First-principles data

Cd2AsCl (space group R3m) was studied in PBE+D3(BJ) (remark: without LO-TO splitting), where its highest-frequency Γ mode without LO–TO splitting equals 196 cm^-1. Cr₃ZrN₄ (space group #166) was studied in SevenNet-l3i5 (machine-learned potential) (remark: without LO-TO splitting), where its highest-frequency Γ mode without LO–TO splitting equals 629 cm^-1. TaScSr₂O₆ (space group #123) was studied in SevenNet-0 (machine-learned potential) (remark: without LO-TO splitting), where its highest-frequency Γ mode without LO–TO splitting equals 772 cm^-1. Within PET-OMat-S (machine-learned potential), Al₂Sc₂YN₅ (space group #166) (remark: without LO-TO splitting) is found to have a highest-frequency Γ mode without LO–TO splitting of 677 cm^-1. Within PET-OMAD-S (machine-learned potential), CsMgBi (space group P4/nmm) (remark: without LO-TO splitting) is found to have a highest-frequency Γ mode without LO–TO splitting of 229 cm^-1. Within DFT (PBEsol), GaAlN2 (space group P4/mmm) (remark: without LO-TO splitting) is found to have a highest-frequency Γ mode without LO–TO splitting of 641 cm^-1. AlLuLa₂O₆ (space group #8) was studied in DFT (PBE) (remark: without LO-TO splitting), where its highest-frequency Γ mode without LO–TO splitting equals 608 cm^-1. PtSe (space group #131) (keeping the PtS lattice) was studied in r2SCAN meta-GGA (remark: without LO-TO splitting), where its highest-frequency Γ mode without LO–TO splitting equals 365 cm^-1.